DFT results

Calculations on the surface reaction AlH2(ads) + NiCl2(ads) → AlH2Cl(ads) + NiCl(ads) on Al/Ni-terminated NiAl(110) with r²SCAN+rVV10//rev-vdW-DF2 (remark: this method puts whole depositions too far uphill) yield an energy of reaction with all species adsorbed separately of -0.36 eV. Calculations on SiCl2F2 on the Si-terminated PtSi(011) surface (axes b < a < c) with r²SCAN+rVV10//rev-vdW-DF2 (remark: the same calculation in rev-vdW-DF2 missed its lab check on binding energies) yield a ΔG of adsorption at 200 °C and a pressure of 10 Pa, harmonic adsorbate model of 0.82 eV, a ΔG of adsorption at 300 °C and a pressure of 10 Pa, harmonic adsorbate model of 1.06 eV and a ΔG of adsorption at 400 °C and a pressure of 10 Pa, harmonic adsorbate model of 1.29 eV. Calculations on the band of the bend of SiH bonded to two Cl and Si (2 modes per cell) at the reacting site after the step SiH2Cl2(g) → SiHCl2* + H* (at two neighbouring top atoms (bare Si and bare Si)) on H-terminated Si(111) (apart from the reaction site) (cell covering 1.2 square nanometres) with r²SCAN+rVV10 (remark: not checked against measurements; this method's intensities are noisy on Si and Ge, and weak ones by twofold or more; the product may have lower forms) yield an infrared band strength per cell for out-of-plane polarisation of 63 km/mol. Calculations on Cl-atom loss on electron ionization of gaseous HfCl2(NH2)2 (products: HfCl(NH2)2⁺ + Cl + 2 e⁻) with r²SCAN-D4//ωB97X-D3(BJ) (remark: not checked against measurements) yield a reaction threshold energy from thermochemistry at 0 K of 11.83 eV. With r²SCAN+rVV10, we obtain for 3-atom Rh nucleus on a Cu(100) substrate (lowest-energy non-flat-lying structure) a minimum Rh–Rh distance within the cluster of 2.41 angstrom, a shortest bond length to surface Cu of 2.43 angstrom, a net atomic charge summed over the cluster, Bader method of -0.42 e, a total Hirshfeld spin moment of the cluster of 2.0 μ_B and an adhesion energy relative to the free cluster frozen in its supported geometry (positive = bound) of 6.28 eV. With DFT-r2SCAN, we obtain for an O atom (bonded to 3 In at 2.08 to 2.10 Å) in a-In2O3 (sample 1, generated by quenching, no defect introduced) (remark: such values missed their lab check; a learned potential made the glass) a C_Q(¹⁷O) of -2.29 MHz and a η (EFG) of 0.81. With r²SCAN+rVV10, we obtain for the reaction Ga(CH3)2* → GaCH3* + CH3(g) (desorption of a radical) at a surface As atom at the trench's edge on otherwise clean GaAs(001)-β2(2×4) (2.55 nm² cell) (remark: not checked against measurements; includes a rearrangement of the surface) a desorption reaction energy of 2.95 eV. With harmonic transition-state theory on optB88-vdW//rev-vdW-DF2, we obtain for cyclo[CCCH2CH2CHCHCH2CH]* + O* → cyclo[CCCH2CH2CCHCH2CH]* + OH* on Rh(211) (remark: the same calculation in rev-vdW-DF2 missed its lab check on barriers) a log10 of the forward rate constant in s⁻¹ at 200 °C, per site at unit coverages of -2.9, a log10 of the forward rate constant in s⁻¹ at 300 °C, per site at unit coverages of -0.1, a log10 of the forward rate constant in s⁻¹ at 400 °C, per site at unit coverages of 1.9 and a log10(k_rev/s⁻¹) at 300 °C, per site at unit coverages of 1.3. With ωB97X-D3(BJ), we obtain for gaseous TeO2Br⁺ (singlet, rearranged, cation of: bromodioxotellurium) a Hirshfeld charge q(Te) of 0.96 e, a Hirshfeld charge on each O atom of -0.07 e and a Hirshfeld charge q(Br) of 0.19 e. With LAK on r²SCAN geometries, we obtain for an H atom (of a hydroxyl; nearest O at 0.966 and 2.26 Å; its O has Zn at 2.02 Å (which has 3 O), Zn at 2.14 Å (5 O), In at 2.37 Å (6 O)) at interstitial H (charge -1; as a hydroxyl; nearest metals Zn at 2.5 Å, Ga at 2.7 Å, Zn at 2.7 Å, In at 2.8 Å and Zn at 2.8 Å) in a-InGaZnO4 (remark: such values missed their lab check, which had only other elements; a learned potential made the glass; metals trap two of the electrons, and in HSE06 such forms are almost never as stable as charge +1; includes a lasting rearrangement of the glass) a ²H NMR quadrupolar coupling parameter C_Q of 0.304 MHz and a η (EFG) of 0.02. Calculations on a C atom (bonded to 3 H and Al; one of 2 alike) of intact adsorbed AlMe2(OiPr) on NH2- and NH-covered beta-phase Si3N4(0001) (6.0 and 6.0 per nm², respectively) (0.67 nm⁻² coverage) with r²SCAN on r²SCAN+rVV10 geometries yield a ground-state partial charge on C from Bader analysis of -0.66 e, a Q_Bader of C (final state, incl. core-hole charge) of -1.34 e and a gain in QTAIM electron population of the adsorbate due to the core hole (exaggerates the charge transfer) of 0.07. With r²SCAN+rVV10, we obtain for Hf(NMe2)4 adsorbed on hydroxylated wurtzite ZnO(10-10), with 3.0 terminal OH, 3.0 bridging OH and 3.0 H2O per nm² (adsorbed as the whole molecule, 0.75 per square nanometre) (remark: at best metastable, as a reacted form is lower in r2SCAN+rVV10) a net Bader charge of the adsorbate of 0.08 e and a shift in the local vacuum level above the surface upon adsorption of 0.12 eV. Calculations on the model's 4 O atoms bonded to three Hf and one Zn in the amorphous HfO2 in a stack of amorphous HfO2 on amorphous InGaZn4O7 with PBEsol on HSE06 geometries (remark: atoms' shifts narrowly missed their lab check; one small model of the interface; includes this model's interface dipole) yield a mean initial-state O 1s binding energy shift relative to the average in the amorphous InGaZn4O7 interior of -0.69 eV, a lowest initial-state O 1s BE shift with respect to the average line position inside the a-InGaZn4O7 of -0.79 eV and a maximum O 1s binding-energy shift in the initial-state approximation, referenced to the mean in the amorphous InGaZn4O7 interior of -0.54 eV. With DD-r²SCAN, we obtain for substitutional N on the O site (N(O)) in α-aluminum(III) oxide (R-3c, No. 167) (charge-state-specific ground-state geometry) (remark: the spin is unsure; not checked against measurements) a min eig(P_ij), elastic dipole tensor, q = +1, E_F − E_VBM = 0 (positive for expansion) of -0.8 eV, a P_2 (principal elastic dipole components ordered P_1 ≤ P_2 ≤ P_3, positive = expansive), q = +1, E_F = E_VBM of 6.9 eV and a largest elastic dipole eigenvalue at charge +1, Fermi energy at the valence-band maximum (positive if the lattice expands) of 12.2 eV. With PBEsol on HSE06 geometries, we obtain for a vacancy of Hf in HfSiO4 (I41/amd) (charge +1, spin 1/2, about C1 symmetry, nucleus: Hf with 8 O at 2.05 to 2.38 Å, 2.34 Å from the atom with the most spin) (remark: the state is in doubt; the isotropic part lacks core polarization) a Hf-177 isotropic HFCC of -9.66 MHz and a ¹⁷⁷Hf dipolar HFC A_dip (A∥ = A_iso + 2A_dip) of -0.52 MHz. Calculations on the surface reaction SiH3N(CH3)2(ads) → SiH2N(CH3)2(ads) + H(ads) on C49-TiSi2(021) with Si termination (lattice parameters a < c < b) with harmonic transition-state theory on optB88-vdW//rev-vdW-DF2 (remark: the same calculation in rev-vdW-DF2 missed its lab check on barriers; the surface itself rearranges) yield a log10(k_1/s⁻¹), forward step, T = 200 °C of 12.7, a log10(k_1/s⁻¹), forward step, T = 300 °C of 12.8, a log10(k_1/s⁻¹), forward step, T = 400 °C of 12.9, a log10(k_rev/s⁻¹) at 300 °C, per site at unit coverages of 9.9 and a log10 of the fraction of gas-phase collisions with the surface that lead to reaction at 300 °C of 0.0.